r2SCAN+rVV10 and r2SCAN run on Pb2Ti3O8 (space group C2/m) finished: vibrational frequency with the highest IR intensity = 219 cm-1, IR intensity of the most intense mode = 4632 km/mol, combined IR intensity of all vibrational modes = 20122 km/mol, frequency of the highest polar LO mode = 713 cm-1
r2SCAN+U and HSE06 run on ZnNiTiO4 (space group Imma) finished: vibrational frequency with the highest IR intensity = 272 cm-1, IR intensity of the most intense mode = 1773 km/mol, combined IR intensity of all vibrational modes = 6725 km/mol, frequency of the highest polar LO mode = 756 cm-1
r2SCAN+rVV10 and r2SCAN run on CuC3NH4I (space group P-1) finished: vibrational frequency with the highest IR intensity = 1512 cm-1, IR intensity of the most intense mode = 146 km/mol, combined IR intensity of all vibrational modes = 657 km/mol, frequency of the highest polar LO mode = 3161 cm-1
r2SCAN+rVV10 and r2SCAN run on As2TeSe2 (space group C2/m) finished: vibrational frequency with the highest IR intensity = 52 cm-1, IR intensity of the most intense mode = 641 km/mol, combined IR intensity of all vibrational modes = 2436 km/mol, frequency of the highest polar LO mode = 246 cm-1
r2SCAN+U and HSE06 run on Mn4Nb2O9 (space group P-3c1) finished: vibrational frequency with the highest IR intensity = 573 cm-1, IR intensity of the most intense mode = 4411 km/mol, combined IR intensity of all vibrational modes = 14806 km/mol, frequency of the highest polar LO mode = 752 cm-1
r2SCAN+U and PBEsol+U run on NiGa2O4 (space group P4_122) finished: vibrational frequency with the highest IR intensity = 406 cm-1, IR intensity of the most intense mode = 927 km/mol, combined IR intensity of all vibrational modes = 4212 km/mol, frequency of the highest polar LO mode = 713 cm-1
r²SCAN run on CaMgGeO4 olivine finished: vibrational frequency with the highest IR intensity = 697 cm-1, IR intensity of the most intense mode = 481 km/mol, combined IR intensity of all vibrational modes = 3776 km/mol, frequency of the highest polar LO mode = 833 cm-1
r2SCAN+U and HSE06 run on ScHfWO6 (space group P4_2nm) finished: vibrational frequency with the highest IR intensity = 499 cm-1, IR intensity of the most intense mode = 3855 km/mol, combined IR intensity of all vibrational modes = 13106 km/mol, frequency of the highest polar LO mode = 801 cm-1
r2SCAN+rVV10 and r2SCAN run on Ba4GeP4 (space group P-43n) finished: vibrational frequency with the highest IR intensity = 132 cm-1, IR intensity of the most intense mode = 1703 km/mol, combined IR intensity of all vibrational modes = 4799 km/mol, frequency of the highest polar LO mode = 334 cm-1
r2SCAN+U and HSE06 run on SrV3O8 (space group C2/m) finished: vibrational frequency with the highest IR intensity = 719 cm-1, IR intensity of the most intense mode = 4000 km/mol, combined IR intensity of all vibrational modes = 18743 km/mol, frequency of the highest polar LO mode = 1003 cm-1
r2SCAN+rVV10 and HSE06 run on Ag2ReCl6 (space group R-3) finished: vibrational frequency with the highest IR intensity = 304 cm-1, IR intensity of the most intense mode = 547 km/mol, combined IR intensity of all vibrational modes = 1203 km/mol, frequency of the highest polar LO mode = 333 cm-1
r2SCAN+U and HSE06 run on BiNiO3 (space group R3) finished: vibrational frequency with the highest IR intensity = 406 cm-1, IR intensity of the most intense mode = 809 km/mol, combined IR intensity of all vibrational modes = 3792 km/mol, frequency of the highest polar LO mode = 567 cm-1
r2SCAN and HSE06 run on Li8TaO6 (space group P-1) finished: vibrational frequency with the highest IR intensity = 548 cm-1, IR intensity of the most intense mode = 1527 km/mol, combined IR intensity of all vibrational modes = 8931 km/mol, frequency of the highest polar LO mode = 793 cm-1
r2SCAN+rVV10 and r2SCAN run on Zr2Se3S3 (space group Pm) finished: vibrational frequency with the highest IR intensity = 237 cm-1, IR intensity of the most intense mode = 521 km/mol, combined IR intensity of all vibrational modes = 1604 km/mol, frequency of the highest polar LO mode = 530 cm-1
r2SCAN+U and HSE06 run on BaFe2(P2O7)2 (space group P-1) finished: vibrational frequency with the highest IR intensity = 1053 cm-1, IR intensity of the most intense mode = 2395 km/mol, combined IR intensity of all vibrational modes = 18852 km/mol, frequency of the highest polar LO mode = 1275 cm-1
PBEsol+U run on LuVO3 perovskite finished: vibrational frequency with the highest IR intensity = 473 cm-1, IR intensity of the most intense mode = 815 km/mol, combined IR intensity of all vibrational modes = 4340 km/mol, frequency of the highest polar LO mode = 669 cm-1